compound & case & functional & remark & result \\
\hline
gaseous SiH2(NsBu2) & name: (di-sec-butylamido)dihydridosilicon & ωB97X-D3(BJ) & - & Hirshfeld charge on the Si atom 0.18 e; Hirshfeld charge on each lone H on the central Si -0.08 e; Hirshfeld charge on the di-sec-butylamido ligand -0.02 e; Hirshfeld spin population on the Si atom 0.68; Hirshfeld spin population on each lone H on the central Si 0.05; Hirshfeld spin population on the di-sec-butylamido ligand 0.20 \\
gaseous SiCl3(dmae)⁺ & doublet, cation of: trichloro(2-dimethylaminoethoxy)silane & ωB97X-D3(BJ) & - & Hirshfeld charge on the Si atom 0.40 e; least positive Hirshfeld charge on one Cl atom -0.08 e; most positive Hirshfeld charge on one Cl atom -0.05 e; Hirshfeld charge on the 2-dimethylaminoethoxo ligand 0.78 e; Hirshfeld spin population on the Si atom 0.00; Hirshfeld spin population on each Cl atom 0.00 \\
gaseous SiCl3(acac)⁺ & doublet, in loosely held pieces, cation of: (acetylacetonato)trichlorosilane & ωB97X-D3(BJ) & - & Hirshfeld charge on the Si atom 0.51 e; least positive Hirshfeld charge on one Cl atom 0.00 e; most positive Hirshfeld charge on one Cl atom 0.02 e; Hirshfeld spin population on the Si atom 0.01; lowest Hirshfeld spin population on one Cl atom 0.00; highest Hirshfeld spin population on one Cl atom 0.92 \\
gaseous Si(NH3) & name: amminesilicon & ωB97X-D3(BJ) & - & Hirshfeld charge on the Si atom -0.31 e; Hirshfeld charge on the ammine ligand 0.31 e; Hirshfeld spin population on the Si atom 1.86; Hirshfeld spin population on the ammine ligand 0.14 \\
gaseous SiH3(OPh)⁺ & doublet, cation of: (phenoxy)silane & ωB97X-D3(BJ) & - & Hirshfeld charge on the Si atom 0.49 e; Hirshfeld charge on each lone H on the central Si -0.05 e; Hirshfeld charge on the phenoxo ligand 0.64 e; Hirshfeld spin population on the Si atom 0.01; Hirshfeld spin population on each lone H on the central Si 0; Hirshfeld spin population on the phenoxo ligand 0.98 \\
gaseous SiCl(OMe)3⁺ & doublet, cation of: chlorotrimethoxysilane & ωB97X-D3(BJ) & - & Hirshfeld charge on the Si atom 0.57 e; Hirshfeld charge on the Cl atom 0.00 e; least positive Hirshfeld charge on one methoxo ligand -0.01 e; most positive Hirshfeld charge on one methoxo ligand 0.40 e; Hirshfeld spin population on the Si atom 0.01; Hirshfeld spin population on the Cl atom 0.01 \\
gaseous SiMe(CF3)⁻ & doublet, anion of: methyl(trifluoromethyl)silicon & ωB97X-D3(BJ) & - & Hirshfeld charge on the Si atom -0.33 e; Hirshfeld charge on the methyl ligand -0.27 e; Hirshfeld charge on the trifluoromethyl ligand -0.41 e; Hirshfeld spin population on the Si atom 0.80; Hirshfeld spin population on the methyl ligand 0.09; Hirshfeld spin population on the trifluoromethyl ligand 0.11 \\
gaseous Si(allyl)F3⁻ & doublet, anion of: (allyl)trifluorosilane & ωB97X-D3(BJ) & the ion is at best metastable & Hirshfeld charge on the Si atom 0.40 e; Hirshfeld charge on the allyl ligand -0.56 e; least positive Hirshfeld charge on one F atom -0.31 e; most positive Hirshfeld charge on one F atom -0.27 e; Hirshfeld spin population on the Si atom 0.07; Hirshfeld spin population on the allyl ligand 0.90 \\
gaseous SiBr(OMe)⁻ & doublet, anion of: bromo(methoxo)silicon & ωB97X-D3(BJ) & - & Hirshfeld charge on the Si atom -0.24 e; Hirshfeld charge on the Br atom -0.42 e; Hirshfeld charge on the methoxo ligand -0.34 e; Hirshfeld spin population on the Si atom 0.82; Hirshfeld spin population on the Br atom 0.07; Hirshfeld spin population on the methoxo ligand 0.11 \\
gaseous Si(OH)2(OMe) & name: dihydroxo(methoxo)silicon & ωB97X-D3(BJ) & - & Hirshfeld charge on the Si atom 0.41 e; Hirshfeld charge on each hydroxo ligand -0.14 e; Hirshfeld charge on the methoxo ligand -0.14 e; Hirshfeld spin population on the Si atom 0.70; Hirshfeld spin population on each hydroxo ligand 0.10; Hirshfeld spin population on the methoxo ligand 0.10 \\
gaseous SiH3(StBu) & name: (tert-butanethiolato)silane & ωB97X-D3(BJ) & - & Hirshfeld charge on the Si atom 0.27 e; Hirshfeld charge on each lone H on the central Si -0.07 e; Hirshfeld charge on the tert-butanethiolato ligand -0.04 e \\
gaseous SiMe(NH2)⁺ & doublet, cation of: amido(methyl)silicon & ωB97X-D3(BJ) & - & Hirshfeld charge on the Si atom 0.71 e; Hirshfeld charge on the methyl ligand 0.15 e; Hirshfeld charge on the amido ligand 0.14 e; Hirshfeld spin population on the Si atom 0.76; Hirshfeld spin population on the methyl ligand 0.17; Hirshfeld spin population on the amido ligand 0.07 \\
gaseous SiCl3(NEt2) & name: trichloro(diethylamino)silane & ωB97X-D3(BJ) & - & Hirshfeld charge on the Si atom 0.37 e; least positive Hirshfeld charge on one Cl atom -0.13 e; most positive Hirshfeld charge on one Cl atom -0.10 e; Hirshfeld charge on the diethylamido ligand -0.04 e \\
gaseous SiPh(OMe) & name: methoxo(phenyl)silicon & ωB97X-D3(BJ) & - & Hirshfeld charge on the Si atom 0.23 e; Hirshfeld charge on the phenyl ligand -0.10 e; Hirshfeld charge on the methoxo ligand -0.13 e \\
gaseous Si(O)H & name: hydridooxosilicon & ωB97X-D3(BJ) & - & Hirshfeld charge on the Si atom 0.45 e; Hirshfeld charge on the O atom -0.42 e; Hirshfeld charge on the H atom -0.03 e; Hirshfeld spin population on the Si atom 0.62; Hirshfeld spin population on the O atom 0.21; Hirshfeld spin population on the H atom 0.17 \\
gaseous Si(nBu)Cl3⁻ & doublet, anion of: butyltrichlorosilane & ωB97X-D3(BJ) & - & Hirshfeld charge on the Si atom 0.17 e; Hirshfeld charge on the butyl ligand -0.23 e; least positive Hirshfeld charge on one Cl atom -0.35 e; most positive Hirshfeld charge on one Cl atom -0.24 e; Hirshfeld spin population on the Si atom 0.55; Hirshfeld spin population on the butyl ligand 0.05 \\
gaseous SiF3(SMe)⁺ & doublet, cation of: trifluoro(methanethiolato)silane & ωB97X-D3(BJ) & - & Hirshfeld charge on the Si atom 0.70 e; Hirshfeld charge on each F atom -0.12 e; Hirshfeld charge on the methanethiolato ligand 0.68 e; Hirshfeld spin population on the Si atom 0.04; Hirshfeld spin population on each F atom 0.00; Hirshfeld spin population on the methanethiolato ligand 0.94 \\
gaseous SiH2(AsH3) & name: (arsine)dihydridosilicon & ωB97X-D3(BJ) & - & Hirshfeld charge on the Si atom -0.08 e; Hirshfeld charge on each lone H on the central Si -0.10 e; Hirshfeld charge on the arsine ligand 0.29 e \\
gaseous SiMe2I2⁻ & doublet, anion of: diiododimethylsilane & ωB97X-D3(BJ) & - & Hirshfeld charge on the Si atom 0.13 e; Hirshfeld charge on each methyl ligand -0.18 e; Hirshfeld charge on each I atom -0.39 e; Hirshfeld spin population on the Si atom 0.50; Hirshfeld spin population on each methyl ligand 0.05; Hirshfeld spin population on each I atom 0.20 \\
gaseous SiH3(Me-amd) & name: (N,N'-dimethylacetamidinato)silane & ωB97X-D3(BJ) & - & Hirshfeld charge on the Si atom 0.32 e; least positive Hirshfeld charge on one lone H on the central Si -0.10 e; most positive Hirshfeld charge on one lone H on the central Si -0.08 e; Hirshfeld charge on the N,N'-dimethylacetamidinato ligand -0.06 e \\
gaseous SiCl3(NHtBu)⁻ & doublet, anion of: (tert-butylamino)trichlorosilane & ωB97X-D3(BJ) & - & Hirshfeld charge on the Si atom 0.20 e; least positive Hirshfeld charge on one Cl atom -0.37 e; most positive Hirshfeld charge on one Cl atom -0.25 e; Hirshfeld charge on the tert-butylamido ligand -0.28 e; Hirshfeld spin population on the Si atom 0.54; lowest Hirshfeld spin population on one Cl atom 0.07 \\
gaseous SiCl(OH)2⁻ & singlet, anion of: chlorodihydroxosilicon & ωB97X-D3(BJ) & - & Hirshfeld charge on the Si atom -0.02 e; Hirshfeld charge on the Cl atom -0.42 e; least positive Hirshfeld charge on one hydroxo ligand -0.29 e; most positive Hirshfeld charge on one hydroxo ligand -0.27 e \\
gaseous Si(iPr)Cl2⁻ & singlet, anion of: dichloro(isopropyl)silicon & ωB97X-D3(BJ) & - & Hirshfeld charge on the Si atom -0.05 e; Hirshfeld charge on the isopropyl ligand -0.32 e; Hirshfeld charge on each Cl atom -0.31 e \\
gaseous SiMe(NH2)2 & name: diamido(methyl)silicon & ωB97X-D3(BJ) & - & Hirshfeld charge on the Si atom 0.29 e; Hirshfeld charge on the methyl ligand -0.10 e; Hirshfeld charge on each amido ligand -0.09 e; Hirshfeld spin population on the Si atom 0.68; Hirshfeld spin population on the methyl ligand 0.12; Hirshfeld spin population on each amido ligand 0.10 \\